With r²SCAN+rVV10, we obtain for C6H13N3O2S (space group #2) a number of electrons in occupied 2p states per C atom of 2.8, a barycentre of the filled part of the C 2p band referenced to the valence band edge Ev of -5.48 eV, a number of electrons in occupied 1s states per H atom of 0.6, a barycentre of the filled part of the H 1s band referenced to the valence band edge Ev of -5.64 eV, a number of electrons in occupied 2p states per O atom of 4.8 and a barycentre of the filled part of the O 2p band referenced to the valence band edge Ev of -2.88 eV.
Calculations on hexagonal Cs2NaGaF6 with r²SCAN yield a number of electrons in occupied 5p states per Cs atom of 5.9, a barycentre of the filled part of the Cs 5p band referenced to the valence band edge Ev of -4.13 eV, a number of electrons in occupied 4s states per Ga atom of 0.4, a barycentre of the filled part of the Ga 4s band referenced to the valence band edge Ev of -4.27 eV, a number of electrons in occupied 4p states per Ga atom of 0.6 and a barycentre of the filled part of the Ga 4p band referenced to the valence band edge Ev of -2.52 eV.
Calculations on InSn2Bi (space group P4/mmm) with r²SCAN+rVV10 yield a number of electrons in occupied 5p states per Sn atom of 2.3, a mean energy of the filled tin 5p states measured from the Fermi level of -3.13 eV, a number of electrons in occupied 6s states per Bi atom of 1.9, a mean energy of the filled bismuth 6s states measured from the Fermi level of -10.83 eV, a number of electrons in occupied 6p states per Bi atom of 3.0 and a mean energy of the filled bismuth 6p states measured from the Fermi level of -3.05 eV.
Calculations on MnFe6Ge (space group #187) with r²SCAN yield a number of electrons in occupied 4p states per Ge atom of 3.4 and a mean energy of the filled germanium 4p states measured from the Fermi level of -4.46 eV.
Calculations on BaLaMg4Pt2 (space group #38) with r²SCAN yield a number of electrons in occupied 5d states per Pt atom of 9.4 and a mean energy of the filled platinum 5d states measured from the Fermi level of -3.25 eV.
With r²SCAN+rVV10, we obtain for C18H14N2S4 (space group #14) a number of electrons in occupied 3p states per S atom of 3.8 and a barycentre of the filled part of the S 3p band referenced to the valence band edge Ev of -4.49 eV.
With r²SCAN, we obtain for NdNi2Bi2 (space group #129) a number of electrons in occupied 6p states per Bi atom of 3.5 and a mean energy of the filled bismuth 6p states measured from the Fermi level of -3.69 eV.
With r²SCAN+rVV10, we obtain for K2Sc2HfSe6 (space group #12) a number of electrons in occupied 3p states per K atom of 6.0, a barycentre of the filled part of the K 3p band referenced to the valence band edge Ev of -13.73 eV, a number of electrons in occupied 3d states per Sc atom of 1.6, a number of electrons in occupied 5d states per Hf atom of 2.6, a number of electrons in occupied 4p states per Se atom of 4.8 and a barycentre of the filled part of the Se 4p band referenced to the valence band edge Ev of -2.20 eV.
With r²SCAN, we obtain for NbCuGa (space group #139) a number of electrons in occupied 4d states per Nb atom of 4.3, a mean energy of the filled niobium 4d states measured from the Fermi level of -1.92 eV, a number of electrons in occupied 3d states per Cu atom of 9.7, a mean energy of the filled copper 3d states measured from the Fermi level of -3.25 eV, a number of electrons in occupied 4s states per Ga atom of 1.1 and a mean energy of the filled gallium 4s states measured from the Fermi level of -7.03 eV.
Calculations on LaCu11Al (space group #12) with r²SCAN yield a number of electrons in occupied 3p states per Al atom of 2.9 and a mean energy of the filled aluminum 3p states measured from the Fermi level of -3.59 eV.
With r²SCAN, we obtain for Sc4RhIr2Ga (space group #166) a number of electrons in occupied 3d states per Sc atom of 1.8, a mean energy of the filled scandium 3d states measured from the Fermi level of -2.69 eV, a number of electrons in occupied 4d states per Rh atom of 8.4, a mean energy of the filled rhodium 4d states measured from the Fermi level of -2.89 eV, a number of electrons in occupied 5d states per Ir atom of 8.1 and a mean energy of the filled iridium 5d states measured from the Fermi level of -3.04 eV.
With r²SCAN, we obtain for Ba2CuAu3Al4 (space group #115) a number of electrons in occupied 5p states per Ba atom of 6.0, a mean energy of the filled barium 5p states measured from the Fermi level of -13.34 eV, a number of electrons in occupied 3d states per Cu atom of 9.8, a mean energy of the filled copper 3d states measured from the Fermi level of -3.13 eV, a number of electrons in occupied 5d states per Au atom of 9.6 and a mean energy of the filled gold 5d states measured from the Fermi level of -5.22 eV.